First-principles data

Q: What does PET-MAD-S 1.6 (machine-learned potential) give for HfSnGe2O8 in Cmm2?
A: The cell volume per atom is 11 Å^3/atom.

Task: estimate the r²SCAN result for gamma′-trinickel aluminide (biaxially strained by +1.6% in the (001) plane, cell otherwise fixed).
Answer: mean NN distance 2.513 Å, shortest bond length from Ni to its first coordination sphere 2.513 Å and longest Ni–X distance (X = first-shell neighbor) 2.533 Å

Task: estimate the r²SCAN result for Si2CGe in P3m1 (+1.6% biaxial strain in the (0001) plane).
Answer: strain energy per atom 5.362 meV per atom and average in-plane stress (tensile positive) 3.630 GPa

Task: estimate the HSE06+D3(BJ) result for AuF2 in Cmce (+1% uniaxial strain along [001]).
Answer: frequency of the lowest Γ-point optical mode (negative values denote imaginary frequencies) -404.2 cm^-1

Task: estimate the rVV10 result for ScZr2Al in P4/mmm.
Answer: frequency of the lowest Γ-point optical mode (negative values denote imaginary frequencies) 170.4 cm^-1

Q: What does BLYP+D3 give for alpha-oxygen (O) (pressure: 4.5 GPa)?
A: The magnetization M is 1.0 μB/atom.

Q: What does r²SCAN give for Fe2PdAl3 in P-3m1?
A: The cell volume per atom is 12 Å^3/atom.

Task: estimate the PET-MAD-S 1.6 (machine-learned potential) result for Hg2SnGeAs4 in I-42m.
Answer: GH 24.73 GPa, VRH-averaged elastic modulus E 65.23 GPa, elastic modulus C11 79.79 GPa, elastic modulus C12 49.67 GPa, elastic modulus C13 49.49 GPa and elastic modulus C33 82.61 GPa

Task: estimate the PET-MAD-S 1.6 (machine-learned potential) result for kiddcreekite (Cu6SnWS8).
Answer: cell volume per atom 20 Å^3/atom

Task: estimate the HSE06 result for Rb2Zn2H4ClF in I4/mmm (remark: doubtful: it includes the strain energy of another functional's geometry).
Answer: formation energy per atom -0.6 eV atom⁻¹

Task: estimate the PET-OMat-S+D3(BJ) (machine-learned potential) result for CaAgSeCl in R-3m (remark: without LO-TO splitting).
Answer: highest-frequency Γ mode without LO–TO splitting 252 cm^-1

Task: estimate the r²SCAN result for Sc3As2S in P-3m1 (remark: without LO-TO splitting).
Answer: highest-frequency Γ mode without LO–TO splitting 295 cm^-1